Q: What does r2SCAN+rVV10 give for AlBr3 adsorbed on α-cristobalite SiO2(101) with 4.9 single silanols per nm² (coverage 0.61 per nm², intact)?
A: The surface preparation energy (distortion to the adsorption geometry) is 0.47 eV, the distortion energy of the adsorbate, E_dist,ads is 0.40 eV, the interaction energy of the strained adsorbate and surface in the distortion/interaction analysis is -2.56 eV, the non-local van der Waals contribution to the adsorption energy is -0.28 eV, the ΔZPVE upon adsorption is 0.02 eV and the top harmonic vibrational wavenumber of the adsorbate is 471 cm^-1.

Task: estimate the TASK result for substitutional Sn on an Ga site near the amorphous SiO2/amorphous InGaZnO4 interface (within non-crystalline InGaZnO4, 0.2 Å from interface no. 1) (remark: one site in one model; shallow levels aren't counted).
Answer: stable defect charge from VBM to CBM of amorphous InGaZnO4 1 e

Task: estimate the r2SCAN+rVV10 result for the reaction O-Hf(OMe)3* + H2O → O-Hf(OH)(OMe)2* + MeOH (co-reactant's ligand exchange; following O-H* + Hf(OMe)4 → O-Hf(OMe)3* + MeOH; the grafted Hf is bonded to two O of the surface) on hydroxylated (-111) surface of monoclinic HfO2, bearing 2.3 terminal and 2.3 bridging OH groups per square nanometre (slab model with a 1.31 nm² lateral cell).
Answer: transition-state interatomic distance of the H–O bond made in the reaction 1.19 Å, transition-state interatomic distance of the Hf–O bond made in the reaction 2.21 Å, R(O-H) in the transition-state geometry, bond broken 1.22 Å, R(Hf-O) in the transition-state geometry, bond broken 2.14 Å and lower bound on the imaginary frequency of the transition state 816 cm^-1

Q: What does optB88-vdW//rev-vdW-DF2 give for Ti2P [No. 189] (remark: not checked against measurements)?
A: The heat of formation at 298 K from solid titanium and black phosphorus, with harmonic phonons is -1.068 eV per atom.

Q: What does transition-state theory on r2SCAN+rVV10 give for the reaction HfCl4 → HfCl3* + Cl* at a full inhibitor layer of butanethiol (bound by BuSH → C4H9S* + H*; 2.5 per nm²) on bare TiC(100) (1.21 nm² cell, gas at 10 Pa) (remark: not checked against measurements; an unconfirmed saddle; the product can fall back, so it assumes a further step that takes 1 s; with estimated vibrations)?
A: The log10 of the net rate per site in s⁻¹ at 150 °C, for this reaction in the absence of competing ones is -8.6, the log10 of the net rate per site in s⁻¹ at 250 °C, for this reaction in the absence of competing ones is -6.8 and the log10 of the net rate per site in s⁻¹ at 350 °C, for this reaction in the absence of competing ones is -5.5.

Task: estimate the HSE06 result for N_{i} in bixbyite In2O3 [No. 206] (charge 0, spin 1/2, about C1 symmetry, nucleus: In with 5 O at 2.11 to 2.21 Å and 1 N at 2.40 Å, 2.4 Å from the atom with the most spin).
Answer: local spin population from Voronoi analysis 0.028 electrons, net s-electron spin within the atom's projector augmented-wave sphere 0.008 electrons, Np↑ − Np↓ in the atom's PAW sphere 0.012 electrons and d-orbital spin population in the atom's PAW sphere 0.010 electrons

Task: estimate the r2SCAN+rVV10 result for Fe-doped polar orthorhombic ZrO2 (Pca2₁) with Fe on 6.25% of cation sites and charge-compensating vacancies on 1.56% of O sites (0 GPa, Zr30Fe2O63 quasirandom supercell, single configuration).
Answer: crystal volume per cation-sublattice site 33.72 Å³, average anion off-centring along the polar direction, relative to the fluorite sites 0.261 Å and total spin moment of the supercell, FM-initialized 10 μB

Task: estimate the ωB97M-V//ωB97X-D3(BJ) result for gaseous P2 (name: diphosphorus).
Answer: P 3p character of the orbital vacated on vertical ionization 96 % and r.m.s. radius of the orbital that loses an electron on vertical ionisation 1.5 Å

Q: What does G₀W₀@r2SCAN + r2SCAN relaxation energies give for Al_{i} in ZrHfO4 [No. 4] (alloy with an ordered atomic arrangement) (remark: a lower state may be missing; a charge may not be stable; the host's gap may be too narrow; the carriers probably lie mostly on the host's atoms; not converged with the cell's size; not checked against measurements)?
A: The transition level ε(+1/0) measured from the VBM is 5.04 eV and the acceptor ionization energy (0/-1) is 5.00 eV.

Q: What does rev-vdW-DF2//r2SCAN+rVV10 give for the removal of one surface atom as Cu(g) on initially clean Cu(111) after adsorption of 6.1 Cl atoms per nm² (periodic surface cell, 0.66 nm² in area) (remark: not checked against measurements; an upper bound)?
A: The E_rem, lowest value among the sites found, any ligands sourced from the surface is 3.96 eV.

Task: estimate the harmonic transition-state theory on r2SCAN+rVV10//rev-vdW-DF2 result for the reaction RuCp2* + O* → Ru(cyclo[CCHCHCHCH])(Cp)* + OH* on Ru(10-15) (remark: the same calculation in rev-vdW-DF2 missed its lab check on barriers).
Answer: log10 kb (s⁻¹ per site, unit coverages) at 300 °C -2.0

Q: What does r2SCAN+rVV10 give for a top Sn atom (originally bonded to 6 F) carrying 1 Me2amd (the surface has 1 F fewer; Me2amd = N,N'-dimethylacetamidinate) on (001) surface of SnF4 (periodic surface cell, 1.65 nm² in area)?
A: The Bader charge of the Sn atom is 2.65 e, the total Bader charge of the ligands is -0.26 e, the outward movement of the Sn atom is 0.43 Å, the d_min(Sn–surface) is 2.13 Å and the number of bonds still linking the Sn atom to the surface is 4.

Task: estimate the optB88-vdW//rev-vdW-DF2 result for the (001) surface of NiSi [Pnma] (outer planes as cut: Ni/Si/Si/Ni at depths of 0.0/0.6/1.5/2.1 Å, axes: 5.2 × 3.4 × 5.6 Å) (remark: not checked against measurements).
Answer: WF 4.6 eV
Experiment gives NiSi (Pnma) a work function of 4.82 eV.

Q: What does HSE06 on r2SCAN+rVV10 geometries give for Y-doped 180° (100) domain wall (Y on the Hf site) in the polar orthorhombic Pca2_1 phase of HfO2 (tetragonal order retained and polar layers in registry across the DW, defect charge -1, site (0.5, 0, 0.5) of the nonpolar reference cell, 1 defect/51 Å² of DW, DW propagation by intra-tetrahedral O displacement) (remark: not checked against measurements; depends on the cell's width)?
A: The Eb of the pristine domain wall (same wall area) is 0.337 eV.

Task: estimate the r2SCAN+rVV10 result for a surface Mo atom (bonded to 2 O and 10 Mo, and to O of the adsorbate; 1.1 Å below the adsorbate-free surface's top heavy atom) beside intact adsorbed CO2 on Mo(110), with half a layer of O in threefold hollows (2×1) (coverage 0.89 per nm²).
Answer: shortest Mo–O bond length 2.05 Å, longest Mo-O bond distance 2.06 Å, shortest Mo–Mo bond length 2.66 Å, largest bond length d(Mo–Mo) 3.38 Å and surface–adsorbate Mo–O bond length 2.19 Å

Task: estimate the PBE0-D3(BJ) result for the gas-phase reaction GeH3(SiH3) → GeH2 + SiH4.
Answer: size of the imaginary frequency along the reaction coordinate at the transition state 406 cm^-1, breaking Ge-H bond length in the transition state 1.719 Å, breaking Ge-Si bond length in the transition state 2.422 Å and forming Si-H bond length in the transition state 1.779 Å

Task: estimate the HSE06-D3(BJ)//r2SCAN+rVV10 result for the reaction GeCl2(g) + H* → GeHCl2* (insertion in a surface bond) at a surface Si atom on Si(110):H (slab model with a 1.25 nm² lateral cell) (remark: not checked against measurements).
Answer: adsorption energy prior to reaction, negative for binding -0.66 eV and E_rxn (product vs. separated reactants) -1.09 eV

Task: estimate the PBEsol result for wurtzite GaN alloyed with Zn and Si at 12.5% and 12.5% of the cation sites, respectively (0 GPa, Ga36Zn6Si6N48 quasirandom supercell, single configuration) (remark: not checked against measurements).
Answer: longitudinal wave velocity along the c axis at constant electric displacement 8.06 km/s

Q: What does ωB97M-V//ωB97X-D3(BJ) give for the gas-phase ion-pair formation e⁻ + TiCpF → TiCp⁺ + F⁻ + e⁻ (remark: not checked against measurements)?
A: The thermochemical onset at 0 K is 8.83 eV.

Task: estimate the RPBE//rev-vdW-DF2 result for the surface reaction CH2C_ads → CH2_ads + C_ads at the N/Ti-terminated (100) surface of TiN (remark: the surface itself rearranges; only an estimate, as no saddle converged; the top lies below the separated reactants or products).
Answer: transition-state energy relative to the adsorbed reactant 1.62 eV

Q: What does LAK on r2SCAN geometries give for a Zn atom (bonded to 4 O; 2.44 Å from the defect) at interstitial H (charge +1; as a hydroxyl; nearest metals Zn at 2.4 Å, Zn at 2.6 Å, Zn at 2.6 Å, Zn at 2.6 Å and Zn at 2.7 Å) in amorphous oxide of In and Zn in the atomic ratio 1:2 (remark: such values missed their lab check; a learned potential made the glass; the structure isn't a minimum in HSE06)?
A: The ⁶⁷Zn NMR quadrupolar coupling parameter C_Q is 26.2 MHz.

Task: estimate the rev-vdW-DF2//r2SCAN+rVV10 result for the reaction Hf(OtBu)4 → Hf(OtBu)3* + OtBu* (Hf(OtBu)4 = tetrakis(tert-butoxo)hafnium) at a full inhibitor layer of 3-hexyne (bound by hexyne → C6H9* + ½ H2; 3.4 per nm²) on bare W(110) (1.48 nm² cell) (remark: not checked against measurements; a surface atom is drawn up, over an unknown barrier; from a constrained structure, not a true saddle).
Answer: ΔETS (vs. separated reactants) 4.88 eV, reaction barrier from the adsorbed state 5.60 eV and inhibitor-induced shift in transition-state energy (inhibited minus uninhibited surface, each at its best site) 7.11 eV

Q: What does HSE06 give for interstitial Mg in ScAl7N8 [Cm] (an ordered alloy) (remark: this charge state isn't settled)?
A: The nearest-neighbour Mg–N distance, charge state +2 is 2.00 Å, the nearest-neighbour Mg–N distance, charge state +1 is 2.03 Å, the nearest-neighbour Mg–N distance, charge state 0 is 2.00 Å, the nearest-neighbour Mg–N distance, charge state -1 is 1.99 Å and the nearest-neighbour Mg–N distance, charge state -2 is 1.99 Å.

Task: estimate the PBE0-D3(BJ) result for gaseous [Zr(NEtMe)4]2.
Answer: shortest Zr-N bond in the coordination sphere of the central atom 2.048 Å, largest Zr-N separation between central Zr and a ligand N 2.476 Å, intrinsic atomic orbital charge on the central Zr 1.38 e, Bader partial charge on the Zr centre 2.42 e and M···M distance (M = central atom) 3.719 Å